B-Ta2O5 in C2/c, As on Ta's site
functional: r2SCAN with HSE06 band edges
transition level above valence band (+1/0): 0.84 eV
transition level below conduction band (+1/0): 3.85 eV
transition level above valence band (0/-2): 3.04 eV
transition level below conduction band (0/-2): 1.66 eV